Simulation summary

r2SCAN meta-GGA predicts that a random alloy of CuAl0.367Sc0.633O2 (space group P63/mmc) has a formation enthalpy of -2.44 eV/atom.